Relaxed structures from a DFT study of these cases:
- tricarbonyl(1,3-cyclohexadiene)ruthenium adsorbed on a full inhibitor layer of acetylacetone (enol) (bound by Hacac → C5H7O2* + ½ H2; 2.7 per nm²) on bare Cu(111)
- the reaction Ru(chd)(CO)3 → Ru(CO)3* + chd* (Ru(chd)(CO)3 = tricarbonyl(1,3-cyclohexadiene)ruthenium) at a full inhibitor layer of acetylacetone (enol) (bound by Hacac → C5H7O2* + ½ H2; 2.7 per nm²) on bare Cu(111)
- the reaction Ru(chd)(CO)3 → Ru(chd)(CO)2* + CO* (Ru(chd)(CO)3 = tricarbonyl(1,3-cyclohexadiene)ruthenium) at a full inhibitor layer of acetylacetone (enol) (bound by Hacac → C5H7O2* + ½ H2; 2.7 per nm²) on bare Cu(111)
- the reaction [C5H7O2]* + Ru(chd)(CO)3 → [C5H7O2]Ru(chd)(CO)2* + CO (Ru(chd)(CO)3 = tricarbonyl(1,3-cyclohexadiene)ruthenium) at a full inhibitor layer of acetylacetone (enol) (bound by Hacac → C5H7O2* + ½ H2; 2.7 per nm²) on bare Cu(111)
- tricarbonyl(1,3-cyclohexadiene)ruthenium adsorbed on a full inhibitor layer of acetylacetone (enol) (bound by Hacac → C5H7O2* + ½ H2; 2.7 per nm²), less one molecule per cell, on bare Cu(111)
- the reaction Ru(chd)(CO)3 → Ru(chd)(CO)2* + CO* (Ru(chd)(CO)3 = tricarbonyl(1,3-cyclohexadiene)ruthenium) at a full inhibitor layer of acetylacetone (enol) (bound by Hacac → C5H7O2* + ½ H2; 2.7 per nm²), less one molecule per cell, on bare Cu(111)
- the reaction Ru(chd)(CO)3 → Ru(CO)3* + chd* (Ru(chd)(CO)3 = tricarbonyl(1,3-cyclohexadiene)ruthenium) at a full inhibitor layer of acetylacetone (enol) (bound by Hacac → C5H7O2* + ½ H2; 2.7 per nm²), less one molecule per cell, on bare Cu(111)
- the reaction [C5H7O2]* + Ru(chd)(CO)3 → [C5H7O2]Ru(chd)(CO)2* + CO (Ru(chd)(CO)3 = tricarbonyl(1,3-cyclohexadiene)ruthenium) at a full inhibitor layer of acetylacetone (enol) (bound by Hacac → C5H7O2* + ½ H2; 2.7 per nm²), less one molecule per cell, on bare Cu(111)

They can include metastable forms and reference structures, such as a clean host or a free molecule. Learned potentials proposed many of the starting structures, and made any amorphous part.

A slab (C29Cu108H36O11Ru), relaxed in r2SCAN+rVV10 with the first 54 atoms held:
185
Lattice="13.0813 0 0 -6.5407 11.3288 0 0 0 30" pbc="T T F"
Cu 2.907 0 6
Cu 7.267 0 6
Cu 11.628 0 6
Cu 0.727 1.259 6
Cu 5.087 1.259 6
Cu 9.448 1.259 6
Cu -1.454 2.518 6
Cu 2.907 2.518 6
Cu 7.267 2.518 6
Cu 0.727 3.776 6
Cu 5.087 3.776 6
Cu 9.448 3.776 6
Cu -1.454 5.035 6
Cu 2.907 5.035 6
Cu 7.267 5.035 6
Cu -3.634 6.294 6
Cu 0.727 6.294 6
Cu 5.087 6.294 6
Cu -1.454 7.553 6
Cu 2.907 7.553 6
Cu 7.267 7.553 6
Cu -3.634 8.811 6
Cu 0.727 8.811 6
Cu 5.087 8.811 6
Cu -5.814 10.07 6
Cu -1.453 10.07 6
Cu 2.907 10.07 6
Cu 1.454 0 8.056
Cu 5.814 0 8.056
Cu 10.174 0 8.056
Cu -0.727 1.259 8.056
Cu 3.634 1.259 8.056
Cu 7.994 1.259 8.056
Cu 1.454 2.518 8.056
Cu 5.814 2.518 8.056
Cu 10.174 2.518 8.056
Cu -0.727 3.776 8.056
Cu 3.634 3.776 8.056
Cu 7.994 3.776 8.056
Cu -2.907 5.035 8.056
Cu 1.454 5.035 8.056
Cu 5.814 5.035 8.056
Cu -0.727 6.294 8.056
Cu 3.634 6.294 8.056
Cu 7.994 6.294 8.056
Cu -2.907 7.553 8.056
Cu 1.454 7.553 8.056
Cu 5.814 7.553 8.056
Cu -5.087 8.811 8.056
Cu -0.727 8.811 8.056
Cu 3.634 8.811 8.056
Cu -2.907 10.07 8.056
Cu 1.454 10.07 8.056
Cu 5.814 10.07 8.056
Cu 10.886 1.242 10.081
Cu 2.192 1.269 10.092
Cu 6.515 1.255 10.062
Cu -0.025 2.499 10.082
Cu 4.339 2.525 10.149
Cu 8.724 2.513 10.107
Cu 2.181 3.736 10.093
Cu 6.516 3.775 10.086
Cu 10.896 3.77 10.145
Cu -0.018 5.015 10.112
Cu 4.362 5.018 10.091
Cu 8.728 5.024 10.083
Cu 2.17 6.284 10.066
Cu 6.544 6.293 10.096
Cu -0.022 7.537 10.113
Cu 4.35 7.549 10.139
Cu 8.722 7.536 10.116
Cu -2.196 8.777 10.126
Cu 2.168 8.805 10.131
Cu 6.514 8.803 10.107
Cu -0.007 10.038 10.077
Cu -4.364 10.053 10.072
Cu -2.19 11.325 10.066
Cu 2.186 11.313 10.1
Cu 6.531 11.311 10.087
Cu -2.166 6.273 10.182
Cu 4.333 10.042 10.156
Cu 2.897 4.973 12.049
Cu 0.678 11.325 12.046
Cu 2.923 0.024 12.074
Cu 5.075 1.246 12.131
Cu 0.775 1.257 12.085
Cu 9.377 1.266 12.123
Cu -1.419 2.477 12.12
Cu 7.243 2.494 12.062
Cu 0.77 3.71 12.1
Cu 7.272 5.006 12.08
Cu 0.7 6.201 12.07
Cu 5.072 6.256 12.11
Cu 9.44 6.294 12.141
Cu 2.906 7.501 12.118
Cu 7.226 7.507 12.104
Cu -3.627 8.839 12.133
Cu 0.643 8.864 12.123
Cu -5.821 10.121 12.08
Cu -1.482 10.107 12.077
Cu 5.128 11.294 12.094
Cu 9.429 3.737 12.157
Cu 5.115 3.751 12.229
Cu 5.071 8.788 12.244
Cu 2.872 10.072 12.222
Cu -1.443 4.979 12.262
Cu -1.478 7.554 12.255
Cu 2.942 2.491 12.435
O 10.791 1.038 13.632
O 1.323 7.495 13.558
O 7.936 8.851 13.637
O 9.054 5.112 13.826
H 7.217 1.243 14.036
C 5.262 4.584 13.992
O -1.106 4.495 14.213
O 2.21 10.349 14.159
O 5.471 5.719 14.315
O -1.527 8.057 14.25
O 5.017 8.55 14.252
C 2.911 2.544 14.472
H -4.093 11.2 14.596
H -1.431 11.284 14.635
H 2.367 5.283 14.689
H 0.041 0.599 14.849
C 1.287 7.075 14.788
C -5.22 9.436 14.8
C 11.044 0.791 14.882
C 6.659 1.469 14.944
Ru 4.868 2.849 14.908
H 3.38 6.708 14.882
H -3.122 9.76 14.884
H -0.499 2.249 14.992
O 1.943 2.38 15.118
C 9.205 5.393 15.079
H 7.618 6.802 15.094
C 2.446 6.25 15.209
C -4.043 10.266 15.175
C 5.491 0.736 15.287
C -0.701 1.239 15.34
C 2.473 10.735 15.329
H 7.771 3.222 15.389
C -1.488 4.639 15.406
C -1.028 7.858 15.39
C 5.514 8.752 15.385
C 10.154 0.146 15.719
C 0.252 7.328 15.664
C 6.786 9.322 15.654
C 6.987 2.57 15.763
C -2.751 5.099 15.833
C 8.045 6.053 15.758
H 7.254 5.323 15.946
H 0.553 10.095 16.015
H 0.489 4.15 16.108
H -4.039 10.514 16.235
C 4.379 3.917 16.346
H 2.463 6.066 16.281
H -0.559 1.157 16.416
H -2.92 8.043 16.392
H 3.64 8.416 16.367
C 1.532 10.316 16.432
C 4.834 1.194 16.455
C -0.509 4.306 16.509
C -1.866 8.223 16.593
C 4.701 8.34 16.584
H 3.846 0.8 16.669
H 8.329 6.512 16.705
H 0.441 7.056 16.693
H 6.933 9.704 16.656
H 10.375 0.173 16.78
H 4.924 7.29 16.799
H -1.738 9.291 16.802
H -2.839 5.292 16.896
H 1.898 9.405 16.912
H -0.83 3.395 17.018
H 1.456 11.089 17.198
C 6.865 2.462 17.264
O 4.17 4.512 17.31
H -0.494 5.098 17.258
H -1.559 7.671 17.481
H 4.95 8.926 17.468
C 5.652 1.603 17.662
H 7.794 2.027 17.655
H 6.795 3.46 17.703
H 5.981 0.689 18.171
H 5.018 2.135 18.374

A slab (C29Cu108H36O11Ru), relaxed in r2SCAN+rVV10 with the first 54 atoms held:
185
Lattice="13.0813 0 0 -6.5407 11.3288 0 0 0 30" pbc="T T F"
Cu 2.907 0 6
Cu 7.267 0 6
Cu 11.628 0 6
Cu 0.727 1.259 6
Cu 5.087 1.259 6
Cu 9.448 1.259 6
Cu -1.454 2.518 6
Cu 2.907 2.518 6
Cu 7.267 2.518 6
Cu 0.727 3.776 6
Cu 5.087 3.776 6
Cu 9.448 3.776 6
Cu -1.454 5.035 6
Cu 2.907 5.035 6
Cu 7.267 5.035 6
Cu -3.634 6.294 6
Cu 0.727 6.294 6
Cu 5.087 6.294 6
Cu -1.454 7.553 6
Cu 2.907 7.553 6
Cu 7.267 7.553 6
Cu -3.634 8.811 6
Cu 0.727 8.811 6
Cu 5.087 8.811 6
Cu -5.814 10.07 6
Cu -1.453 10.07 6
Cu 2.907 10.07 6
Cu 1.454 0 8.056
Cu 5.814 0 8.056
Cu 10.174 0 8.056
Cu -0.727 1.259 8.056
Cu 3.634 1.259 8.056
Cu 7.994 1.259 8.056
Cu 1.454 2.518 8.056
Cu 5.814 2.518 8.056
Cu 10.174 2.518 8.056
Cu -0.727 3.776 8.056
Cu 3.634 3.776 8.056
Cu 7.994 3.776 8.056
Cu -2.907 5.035 8.056
Cu 1.454 5.035 8.056
Cu 5.814 5.035 8.056
Cu -0.727 6.294 8.056
Cu 3.634 6.294 8.056
Cu 7.994 6.294 8.056
Cu -2.907 7.553 8.056
Cu 1.454 7.553 8.056
Cu 5.814 7.553 8.056
Cu -5.087 8.811 8.056
Cu -0.727 8.811 8.056
Cu 3.634 8.811 8.056
Cu -2.907 10.07 8.056
Cu 1.454 10.07 8.056
Cu 5.814 10.07 8.056
Cu 2.175 1.247 10.084
Cu 10.893 1.233 10.096
Cu 6.534 1.265 10.092
Cu -0.013 2.503 10.077
Cu 4.35 2.5 10.078
Cu 8.71 2.539 10.125
Cu 2.176 3.753 10.072
Cu 6.536 3.764 10.087
Cu 10.87 3.761 10.144
Cu -0.017 5.019 10.08
Cu 4.357 5.032 10.091
Cu -2.193 6.283 10.122
Cu 2.164 6.277 10.107
Cu 6.532 6.279 10.117
Cu -0.001 7.541 10.123
Cu 4.355 7.546 10.099
Cu 8.723 7.528 10.119
Cu -2.178 8.796 10.086
Cu 2.176 8.801 10.129
Cu 6.529 8.808 10.092
Cu -0.005 10.047 10.099
Cu 4.35 10.048 10.136
Cu -4.377 10.065 10.078
Cu -2.184 11.322 10.073
Cu 2.172 11.299 10.094
Cu 6.519 11.311 10.117
Cu 8.738 5.021 10.183
Cu 2.922 0.017 12.129
Cu 7.22 0.023 12.096
Cu 9.416 1.243 12.065
Cu 0.748 1.253 12.127
Cu 5.059 1.251 12.141
Cu -1.414 2.471 12.122
Cu 2.905 2.486 12.138
Cu 0.751 3.715 12.088
Cu 5.028 3.733 12.096
Cu -1.449 4.963 12.102
Cu 2.886 4.96 12.116
Cu 7.192 5.048 12.117
Cu 0.757 6.232 12.128
Cu 2.878 7.473 12.116
Cu 7.278 7.513 12.095
Cu -1.491 7.641 12.128
Cu 5.054 8.751 12.123
Cu -3.609 8.862 12.082
Cu -5.753 10.118 12.125
Cu -1.477 10.108 12.128
Cu 11.652 0.026 12.182
Cu 7.213 2.461 12.154
Cu 5.046 6.225 12.16
Cu -3.624 6.32 12.24
Cu 0.685 8.83 12.174
Cu 2.873 10.066 12.172
Cu 9.52 3.715 12.341
O -0.815 6.302 13.576
O 6.646 8.868 13.592
O 7.838 3.925 13.661
O 4.142 10.486 13.813
O 1.752 9.065 13.91
O 4.396 7.322 13.963
O 10.49 3.387 14.34
O -3.704 6.609 14.268
H 5.546 4.12 14.943
C 7.685 4.055 14.941
H 6.36 5.672 14.935
C -0.732 6.284 14.872
C 6.681 8.905 14.882
H 0.941 5.01 15.038
H 1.329 6.715 14.952
C 1.593 9.699 15.008
H -0.436 10.213 14.971
H -5.319 10.719 15.016
C 3.818 10.815 15.008
H 4.835 1.962 15.053
H -2.873 11.116 15.062
H 11.528 1.24 15.158
O 1.003 2.531 15.183
C 4.672 7.479 15.191
H -4.342 9.275 15.152
C 6.395 4.667 15.37
C 0.631 5.998 15.395
C -3.169 6.673 15.402
C 10.033 3.486 15.506
C -5.296 9.718 15.46
H -0.149 8.624 15.639
C 0.237 9.644 15.626
C 2.604 10.463 15.607
C 11.34 0.335 15.742
C -1.793 6.534 15.716
C 5.759 8.24 15.673
C 8.677 3.732 15.842
H 3.43 5.86 15.808
H 5.749 11.135 15.818
C 1.778 2.161 15.943
C 4.122 0.173 15.97
C 4.83 1.412 15.992
C 3.783 6.815 16.201
H 6.921 1.142 16.318
H -1.077 3.24 16.331
H 7.971 6.91 16.301
H 2.911 7.452 16.374
H 6.292 4.743 16.452
H 0.692 6.032 16.483
H -5.346 9.792 16.545
C 9.015 6.894 16.601
H 0.204 10.071 16.626
H 2.402 10.874 16.588
H 11.001 0.59 16.743
C 10.989 3.415 16.676
H 5.873 8.321 16.747
H -1.553 6.563 16.772
C 6.061 1.559 16.857
H 8.443 3.832 16.894
H 6.281 2.617 16.989
H -3.813 7.839 17.089
H -2.125 4.354 17.231
H 4.286 6.663 17.155
C -2.597 10.888 17.233
Ru 2.996 1.532 17.277
H 9.171 6.106 17.339
H -3.195 9.993 17.346
H 10.688 2.627 17.369
C 3.525 3.194 18.047
C 5.875 0.886 18.223
C 4.495 0.277 18.345
H 6.629 0.103 18.378
C 1.538 1.05 18.409
O 3.929 4.167 18.503
H 6.022 1.607 19.03
O 0.668 0.74 19.091
H -2.308 11.237 19.332

A slab (C20Cu108H28O8), relaxed in r2SCAN+rVV10 with the first 54 atoms held:
164
Lattice="13.0813 0 0 -6.5407 11.3288 0 0 0 25" pbc="T T F"
Cu 2.907 0 6
Cu 7.267 0 6
Cu 11.628 0 6
Cu 0.727 1.259 6
Cu 5.087 1.259 6
Cu 9.448 1.259 6
Cu -1.454 2.518 6
Cu 2.907 2.518 6
Cu 7.267 2.518 6
Cu 0.727 3.776 6
Cu 5.087 3.776 6
Cu 9.448 3.776 6
Cu -1.454 5.035 6
Cu 2.907 5.035 6
Cu 7.267 5.035 6
Cu -3.634 6.294 6
Cu 0.727 6.294 6
Cu 5.087 6.294 6
Cu -1.454 7.553 6
Cu 2.907 7.553 6
Cu 7.267 7.553 6
Cu -3.634 8.811 6
Cu 0.727 8.811 6
Cu 5.087 8.811 6
Cu -5.814 10.07 6
Cu -1.453 10.07 6
Cu 2.907 10.07 6
Cu 1.454 0 8.056
Cu 5.814 0 8.056
Cu 10.174 0 8.056
Cu -0.727 1.259 8.056
Cu 3.634 1.259 8.056
Cu 7.994 1.259 8.056
Cu 1.454 2.518 8.056
Cu 5.814 2.518 8.056
Cu 10.174 2.518 8.056
Cu -0.727 3.776 8.056
Cu 3.634 3.776 8.056
Cu 7.994 3.776 8.056
Cu -2.907 5.035 8.056
Cu 1.454 5.035 8.056
Cu 5.814 5.035 8.056
Cu -0.727 6.294 8.056
Cu 3.634 6.294 8.056
Cu 7.994 6.294 8.056
Cu -2.907 7.553 8.056
Cu 1.454 7.553 8.056
Cu 5.814 7.553 8.056
Cu -5.087 8.811 8.056
Cu -0.727 8.811 8.056
Cu 3.634 8.811 8.056
Cu -2.907 10.07 8.056
Cu 1.454 10.07 8.056
Cu 5.814 10.07 8.056
Cu 2.175 1.251 10.085
Cu 6.531 1.26 10.087
Cu 10.898 1.261 10.084
Cu -0.018 2.502 10.098
Cu 4.347 2.504 10.076
Cu 8.71 2.522 10.104
Cu 2.182 3.757 10.074
Cu 6.534 3.767 10.09
Cu 10.888 3.762 10.136
Cu -0.01 5.022 10.091
Cu 4.365 5.043 10.111
Cu -2.193 6.277 10.109
Cu 2.165 6.272 10.096
Cu 6.525 6.281 10.139
Cu 0.002 7.545 10.127
Cu 4.368 7.542 10.107
Cu 8.713 7.526 10.112
Cu -2.178 8.797 10.093
Cu 2.158 8.806 10.126
Cu 6.537 8.806 10.094
Cu -0.012 10.049 10.108
Cu 4.342 10.047 10.113
Cu -4.384 10.067 10.088
Cu -2.183 11.307 10.099
Cu 2.176 11.295 10.089
Cu 6.539 11.308 10.098
Cu 8.725 5.021 10.151
Cu 2.903 0.008 12.137
Cu 7.256 0.034 12.076
Cu 11.631 0.009 12.096
Cu 0.743 1.24 12.14
Cu 9.447 1.206 12.068
Cu 5.058 1.253 12.127
Cu 2.903 2.487 12.14
Cu 7.217 2.462 12.137
Cu 0.768 3.717 12.093
Cu 5.04 3.731 12.095
Cu -1.432 4.989 12.104
Cu 2.893 4.975 12.118
Cu 7.203 5.028 12.137
Cu 0.791 6.257 12.143
Cu 2.897 7.5 12.073
Cu 7.278 7.526 12.117
Cu -1.51 7.595 12.098
Cu 5.047 8.81 12.118
Cu -3.64 8.853 12.074
Cu -1.405 2.456 12.186
Cu 9.464 3.731 12.184
Cu -3.641 6.315 12.195
Cu 5.057 6.262 12.23
Cu 0.748 8.834 12.194
Cu -5.794 10.104 12.163
Cu -1.486 10.096 12.171
Cu 2.918 10.068 12.204
O -0.713 6.335 13.587
O 7.974 3.783 13.718
O 6.493 8.795 13.663
O 10.748 3.422 13.871
O -0.328 9.295 13.921
O 2.528 9.395 14.097
O -3.576 6.398 14.196
O 4.79 6.502 14.223
H 10.489 0.139 14.878
C -0.633 6.405 14.883
H -2.078 11.038 14.907
C 8.018 3.49 14.968
H 1.297 5.545 15.05
H 1.282 7.3 15.027
C 6.537 8.837 14.958
C -0.222 10.011 14.98
C 10.488 3.138 15.085
H -4.639 9.746 15.124
C 2.273 10.198 15.052
H -5.974 10.872 15.153
H 6.11 2.629 15.252
H -0.9 1.91 15.427
H 6.144 4.37 15.435
C 0.757 6.423 15.425
C -3.107 6.452 15.356
C 4.948 6.939 15.386
C -5.649 9.892 15.522
C 0.98 10.46 15.536
C 9.199 3.177 15.645
C -1.523 10.407 15.614
C 6.697 3.457 15.668
C -1.732 6.453 15.718
C 3.449 10.895 15.671
C 5.806 8 15.78
H -2.123 9.506 15.772
C -1.416 2.738 15.924
H -0.711 3.571 15.959
H 4.168 10.147 16.018
H 3.738 5.333 16.125
H 7.996 6.262 16.151
H 0.902 11.108 16.4
H 9.715 0.236 16.483
C 4.148 6.276 16.483
H 0.783 6.438 16.513
C 8.985 6.557 16.492
H -5.627 9.893 16.611
H -1.394 10.94 16.554
H 9.111 2.931 16.695
H 6.79 3.333 16.746
H -1.524 6.504 16.779
H 3.32 6.933 16.766
H -4.15 7.597 16.829
H 5.891 8.176 16.845
H 11.389 2.45 16.937
H 9.292 5.95 17.345
H 4.753 6.111 17.377

A slab (C29Cu108H36O11Ru), relaxed in r2SCAN+rVV10 with the first 54 atoms held:
185
Lattice="13.0813 0 0 -6.5407 11.3288 0 0 0 30" pbc="T T F"
Cu 2.907 0 6
Cu 7.267 0 6
Cu 11.628 0 6
Cu 0.727 1.259 6
Cu 5.087 1.259 6
Cu 9.448 1.259 6
Cu -1.454 2.518 6
Cu 2.907 2.518 6
Cu 7.267 2.518 6
Cu 0.727 3.776 6
Cu 5.087 3.776 6
Cu 9.448 3.776 6
Cu -1.454 5.035 6
Cu 2.907 5.035 6
Cu 7.267 5.035 6
Cu -3.634 6.294 6
Cu 0.727 6.294 6
Cu 5.087 6.294 6
Cu -1.454 7.553 6
Cu 2.907 7.553 6
Cu 7.267 7.553 6
Cu -3.634 8.811 6
Cu 0.727 8.811 6
Cu 5.087 8.811 6
Cu -5.814 10.07 6
Cu -1.453 10.07 6
Cu 2.907 10.07 6
Cu 1.454 0 8.056
Cu 5.814 0 8.056
Cu 10.174 0 8.056
Cu -0.727 1.259 8.056
Cu 3.634 1.259 8.056
Cu 7.994 1.259 8.056
Cu 1.454 2.518 8.056
Cu 5.814 2.518 8.056
Cu 10.174 2.518 8.056
Cu -0.727 3.776 8.056
Cu 3.634 3.776 8.056
Cu 7.994 3.776 8.056
Cu -2.907 5.035 8.056
Cu 1.454 5.035 8.056
Cu 5.814 5.035 8.056
Cu -0.727 6.294 8.056
Cu 3.634 6.294 8.056
Cu 7.994 6.294 8.056
Cu -2.907 7.553 8.056
Cu 1.454 7.553 8.056
Cu 5.814 7.553 8.056
Cu -5.087 8.811 8.056
Cu -0.727 8.811 8.056
Cu 3.634 8.811 8.056
Cu -2.907 10.07 8.056
Cu 1.454 10.07 8.056
Cu 5.814 10.07 8.056
Cu 2.169 1.256 10.05
Cu 4.355 0.001 10.072
Cu 10.886 1.235 10.087
Cu 6.518 1.252 10.078
Cu -0.019 2.51 10.081
Cu 4.352 2.519 10.079
Cu 8.722 2.499 10.11
Cu 2.181 3.772 10.072
Cu 6.548 3.783 10.072
Cu 10.896 3.767 10.138
Cu -0.021 5.027 10.129
Cu 4.335 5.029 10.083
Cu 8.717 5.021 10.083
Cu 2.178 6.274 10.122
Cu 6.532 6.28 10.12
Cu -0.009 7.547 10.114
Cu 8.71 7.544 10.097
Cu -2.184 8.786 10.117
Cu 6.51 8.791 10.113
Cu -4.368 10.061 10.067
Cu 0.005 10.052 10.087
Cu 2.19 11.298 10.13
Cu 6.518 11.298 10.085
Cu -2.165 6.282 10.153
Cu 4.349 7.546 10.172
Cu 2.177 8.802 10.151
Cu 4.336 10.028 10.186
Cu 2.922 0.023 12.065
Cu 7.212 0.034 12.102
Cu 0.757 1.232 12.055
Cu 9.386 1.25 12.147
Cu 2.89 2.449 12.105
Cu -1.416 2.488 12.12
Cu 7.233 2.494 12.092
Cu 0.749 3.72 12.091
Cu 9.423 3.71 12.124
Cu 5.134 3.762 12.073
Cu 0.682 6.226 12.099
Cu -3.634 6.316 12.08
Cu 7.204 7.504 12.118
Cu -3.596 8.844 12.088
Cu 0.658 8.909 12.132
Cu -5.833 10.101 12.086
Cu -1.464 10.136 12.08
Cu 5.107 11.27 12.112
Cu 5.05 1.295 12.188
Cu 2.921 4.97 12.205
Cu 7.221 5.011 12.159
Cu 5.052 6.227 12.168
Cu 2.912 7.526 12.176
Cu -1.462 7.562 12.224
Cu -1.468 4.985 12.257
Cu 5.083 8.763 12.341
Cu 2.895 10.086 12.308
O 11.043 1.232 13.63
O 8.778 5.078 13.585
O 1.23 7.575 13.568
O -4.965 8.894 13.585
C 2.215 4.371 14.03
O -1.56 4.488 14.229
O -1.721 7.753 14.196
Ru 3.863 3.471 14.268
O 2.634 10.443 14.334
H -3.711 11.223 14.363
O 5.385 8.464 14.508
H 7.19 0.702 14.55
H 0.5 0.935 14.551
O 1.236 4.724 14.604
C -4.885 9.511 14.74
H -2.772 9.762 14.652
C 11.503 0.958 14.823
H 6.146 2.084 14.752
H -0.147 2.545 14.844
C 8.716 5.285 14.876
H 3.124 6.493 14.908
H 7.11 6.652 14.883
C 1.241 7.455 14.869
H 6.654 4.971 15.042
C -3.657 10.309 14.98
C -0.233 1.501 15.147
C 6.773 1.364 15.319
H 3.16 8.183 15.26
H 8.707 2.454 15.396
C -2.004 4.644 15.394
C 7.39 5.711 15.369
C 2.587 7.275 15.447
C -1.224 7.73 15.353
C 3.185 2.28 15.52
C 3.084 10.76 15.466
C 5.967 8.76 15.575
C 10.798 0.19 15.721
C 4.464 4.458 15.74
C 9.773 5.083 15.727
C 0.134 7.539 15.687
C 7.215 9.44 15.69
H 4.921 0.388 15.778
C 7.85 2.149 15.989
H -3.568 10.618 16.018
H 0.032 1.381 16.195
H -3.192 7.875 16.219
C 5.878 0.569 16.27
H -0.076 4.29 16.299
O 2.653 1.732 16.39
H 1.504 9.657 16.415
H 7.347 5.811 16.451
H 2.559 7.039 16.509
C -2.152 7.966 16.523
H -0.244 10.899 16.452
C -1.125 4.306 16.575
H 11.169 0.171 16.738
O 4.652 5.034 16.726
H 0.343 7.457 16.746
H -5.632 9.86 16.66
C 2.35 10.279 16.692
H 9.568 5.233 16.779
H 4.424 7.877 16.825
C 5.394 8.345 16.911
H -1.977 8.973 16.916
H -1.415 3.32 16.952
C 7.718 2.541 17.263
H -1.941 7.268 17.333
H 3.022 9.713 17.341
H 2.003 11.142 17.265
H -1.289 5.014 17.388
H 6.079 7.63 17.374
C 5.671 1.256 17.587
H 5.342 9.207 17.579
H 8.479 3.158 17.729
C 6.543 2.166 18.041
H 4.813 0.972 18.186
H 6.391 2.632 19.008
